Simulation summary

formula & space group & theory & remark & mixing enthalpy with respect to F-43m BeS and F-43m CuS [meV/atom] \\
\hline
BeCuS2 & P-4m2, tetragonal & DFT (LDA) & doubtful: it includes the strain energy of another functional's geometry & 49.73 \\